Simulation summary

Q: What does r²SCAN+rVV10 give for the band of the antisymmetric deformation of CH3 bonded to Si (2 modes per cell) at the reacting site after the step SiH3CH3(g) → SiH2CH3* + H* (at neighbouring atoms of two dimers in one row (bare Si and bare Ge)) on silicon (001) (clean, 2x1 reconstruction) (A_cell = 2.4 nm²) (remark: the product may have lower forms)?
A: The intensity-weighted band center in the harmonic approximation is 1436 cm^-1 and the harmonic freq. (deuterated, H → D) is 1036 cm^-1.

Task: estimate the r2SCAN meta-GGA result for the B_Si–K_i pair in alpha-quartz silicon(IV) oxide (charge 0, C1 symmetry, local vibrational mode: the highest of 2, in a phonon gap) (remark: its lab check passed, but had no case like this; the structure may be metastable in r2SCAN).
Answer: ν_harm 969 cm^-1 and harmonic vibrational frequency with the defect's ¹¹B replaced by ¹⁰B 980 cm^-1

Task: estimate the r²SCAN+rVV10 result for the band of the N-C stretch of CH3 bonded to N (mixed with the C-C stretch of CH3 bonded to C; skeletal bend at Si bonded to four N; the lower in wavenumber of 2 such; one mode per cell) at the reacting site after the step Hf(NEtMe)4 → Hf(NEtMe)3* + NEtMe* on bare β-Si3N4(0001) (1.5 nm² cell) (remark: such values missed their lab check in r2SCAN+rVV10; the product may have lower forms).
Answer: ν̃_harm 989 cm^-1